Simulation summary

compound & space group & case & theory & remark & nearest-neighbour distance d$_{NN}$ of Ag (neighbour: O), charge -1 [Å] \\
\hline
cubic Sc$_{2}$O$_{3}$ & Ia-3 & interstitial Ag & r2SCAN & the guest may have taken a host atom's site & 2.22 \\